Simulation summary

| crystal | symmetry | functional | orientationally averaged linear TEC α at T = 300 K (GGA-PBEsol) [×10⁻⁶ K⁻¹] | mean linear CTE (300–1000 K, PBEsol) [×10⁻⁶ K⁻¹] | Grüneisen γ (PBEsol, 300 K) | PBEsol thermal pressure coefficient at 300 K [MPa/K] | expt. |
|---|---|---|---|---|---|---|---|
| zinc-blende gallium arsenide | - | PBEsol, quasi-harmonic to first order | 6.3 | 6.8 | 0.76 | 1.29 | linear thermal expansion coefficient 5.7 10⁻⁶/K (293 to 473 K), Grüneisen parameter 0.72 (298 K) |
| chalcopyrite CuAlS2 | I-42d | PBEsol, quasi-harmonic to first order | 7.0 | 8.0 | 0.938 | 1.86 | - |